Computed values

We ran HSE on AuAs₂ (gold arsenide) (Pa-3) and found that its theoretical band gap with spin-orbit coupling is 0.00 eV.
When NbVMoFe intermetallic (F-43m) is calculated with r²SCAN, the mean Bader basin volume (Nb) is 14.7 Å³, the mean Bader basin volume (V) is 11.2 Å³, the mean Bader basin volume (Mo) is 18.5 Å³ and the mean Bader basin volume (Fe) is 14.5 Å³.
We ran r²SCAN on Ru₂GeSi (P4/mmm) and found that its nearest neighbours (Ru–Ge) is 2.57 Å and its nearest neighbours (Ru–Si) is 2.57 Å.
When RhZnIn intermetallic (P-62m) is calculated with r²SCAN, the electrons per atom (filled shells, In 5p) is 2.2 and the band centre from the Fermi level (filled shells, In 5p) is -3.73 eV.
We ran r²SCAN on CsCl-type RhLu and found that its states at the Fermi level per eV per atom of its element (Lu 5d) is 0.24, its states at the Fermi level per eV per atom of its element (Lu 4f) is 0.001 and its states at the Fermi level per eV per atom of its element (Rh 4d) is 0.30.
When K4Nb2OS10 (Pca21) is calculated with r2SCAN+rVV10 shifted to the HSE06 gap, the theoretical onset above band gap is 0.09 eV, the onset of direct absorption at 10 per μm is 2.89 eV, the direct absorption at 589 nm is 0.00 per μm and the efficiency of an ideal solar cell 0.5 μm thick by direct absorption is 11.4 %.
When SrFe3Ge2 (P63/mmc) is calculated with r²SCAN, the quadrupole coupling size (Ge) is 8.78 MHz and the highest NQR line (Ge) is 1.46 MHz.
When PbCu2SiS4 (P3221) is calculated with r²SCAN, the electrons per atom (filled shells, Pb 6s) is 2.0, the band centre from the valence band top (filled shells, Pb 6s) is -7.94 eV, the electrons per atom (filled shells, Pb 6p) is 1.4, the electrons per atom (filled shells, Cu 3d) is 9.8, the band centre from the valence band top (filled shells, Cu 3d) is -1.73 eV and the electrons per atom (filled shells, Si 3p) is 2.2.
When Ca₅Al₂ intermetallic (R-3m) is calculated with r²SCAN, the states at the Fermi level is 0.27 per eV per atom.
We ran r2SCAN+U on LaCo₃O₆ (lanthanum cobalt oxide) (C2/m) and found that its electron mass (at 3° from the normal to the bc plane) is 1.3 m_e, its electron mass (along b) is 1.4 m_e and its electron mass (at 3° from c) is 1.8 m_e.
When CsPbErBr₆ (cesium lead erbium bromide) (P312) is calculated with r2SCAN+rVV10, the hole mass (in the ab plane) is 4.8 m_e and the hole mass (along c) is 11 m_e.
When Y₂CuAuO₄ (yttrium copper gold oxide) (P-6m2) is calculated with r²SCAN, the shear modulus is 31.1 GPa, the Young's modulus is 86.3 GPa, the Poisson ratio is 0.39, the density is 6.56 g/cm³, the hydrostatic bulk modulus is 122 GPa and the universal anisotropy index is 5.7.